First-principles data

crystal	space group	method	remark	result
ScTeSe	Cmcm	r2SCAN+rVV10	-	shear modulus G 14 GPa; Young's modulus E 38 GPa
Ba(ClO₃)₂·H₂O	C2/c	DD-RSH-CAM	-	calculated DD-RSH-CAM band gap 9.91 eV
Er₂Cr₂C₃	C2/m	DFT (r2SCAN)	4f moments left out	maximum magnetic moment on an individual atom 0.75 Bohr magnetons; magnetization 0.00 T; Fermi-level spin polarization magnitude 0.00 %; energy by which FM order is favored over the best competing order -7 meV per magnetic atom
HfCuSi₂(111)	P4/nmm	DFT (r2SCAN)	-	electron work function 4.46 eV
tetragonal TlInTe₂(110)	-	r2SCAN+rVV10	-	specific surface energy 0.31 J m-2
AlSiCN	Pmn21	r2SCAN+rVV10	-	B_0 220 GPa
Sr2La2O5	C2/c	DFT (r2SCAN)	-	volume 17.5 Å3/atom
Be₂SnSiP₄(123)	I4̄	DFT (r2SCAN)	may be polar	specific surface energy 1.18 J m-2